Task: estimate the r²SCAN result for a primary Te recoil in Sb2Te3 (tetradymite structure, bonded to 6 Sb, 140-atom cell at 0 K, at r2SCAN+rVV10's lattice, kicked about 3° off [11-20], 45° from pointing at a bonded neighbour, on a line that passes 0.2 Å from the Te atom 4.3 Å ahead, one trajectory after a recoil of 22.6 eV) (remark: not checked against measurements).
Answer: potential energy over the perfect crystal's (at the trajectory's highest frame) 14.66 eV

Task: estimate the r2SCAN molecular dynamics result for a recoiling In atom in InGaAs2 (CuAu-ordered zinc blende structure, bonded to 4 As, 144-atom cell at 0 K, kicked about 3° off [100], 56° from pointing at a bonded neighbour, on a line that passes 1.9 Å from the As atom 4.5 Å ahead, one trajectory after a recoil of 18.8 eV).
Answer: potential energy over the perfect crystal's (at 74.69 fs) 8.96 eV, potential energy over the perfect crystal's (at 113.37 fs) 10.57 eV, potential energy over the perfect crystal's (at 165.99 fs) 12.75 eV, potential energy over the perfect crystal's (at 249.26 fs) 13.87 eV, potential energy over the perfect crystal's (at 376.76 fs) 11.09 eV and potential energy over the perfect crystal's (at 556.76 fs) 10.12 eV

Q: What does PBEsol on r2SCAN geometries give for a primary O recoil in HfO2 (monoclinic baddeleyite structure, axes a < b < c, β = 99°, bonded to 3 Hf, 192-atom cell at 0 K, kicked about 3° off [-100], 59° from pointing at a bonded neighbour, on a line that passes 1.0 Å from the Hf atom 3.4 Å ahead, one trajectory after a recoil of 42.8 eV) (remark: not checked against measurements; the pseudopotentials are a few % off in the closest collision)?
A: The potential energy over the perfect crystal's (at the trajectory's highest frame) is 32.86 eV.

Task: estimate the HSE06 on r2SCAN geometries result for a recoiling P atom in GaP (space group F-43m) (bonded to 4 Ga, 144-atom cell at 0 K, kicked about 3° off [-1-1-1], 3° from pointing at a bonded neighbour, on a line that passes 0.1 Å from the Ga atom 2.4 Å ahead, one trajectory after a recoil of 14.3 eV) (remark: not checked against measurements; the pseudopotentials are a few % off in the closest collision).
Answer: potential energy over the perfect crystal's (at the trajectory's highest frame) 12.06 eV

Q: What does HSE06 on r2SCAN geometries give for a primary B recoil in BN (hexagonal BN structure, bonded to 3 N, 192-atom cell at 0 K, at r2SCAN+rVV10's lattice, kicked along [-0.54 -0.46 1 0.4], 43° from pointing at a bonded neighbour, on a line that passes 0.8 Å from the B atom 5.0 Å ahead, one trajectory after a recoil of 32.6 eV) (remark: not checked against measurements)?
A: The potential energy over the perfect crystal's (at the trajectory's highest frame) is 27.63 eV.

Task: estimate the PBEsol on r2SCAN geometries result for a primary Si recoil in Si2N2O (sinoite structure, axes c < b < a, bonded to 3 N and 1 O, 200-atom cell at 0 K, kicked along [-0.32 1 -0.84], 36° from pointing at a bonded neighbour, on a line that passes 1.0 Å from the O atom 3.6 Å ahead, one trajectory after a recoil of 61.6 eV) (remark: not checked against measurements).
Answer: potential energy over the perfect crystal's (at the trajectory's highest frame) 42.38 eV

Q: What does PBEsol on r2SCAN geometries give for a primary Se recoil in WSe2 (2H polytype, bonded to 3 W, 150-atom cell at 0 K, at r2SCAN+rVV10's lattice, kicked along [0.8 -1 0.2 -0.14], 60° from pointing at a bonded neighbour, on a line that passes 1.5 Å from the Se atom 3.0 Å ahead, one trajectory after a recoil of 15.7 eV) (remark: not checked against measurements; may be off, as a trajectory didn't conserve energy well)?
A: The potential energy over the perfect crystal's (at the trajectory's highest frame) is 11.22 eV.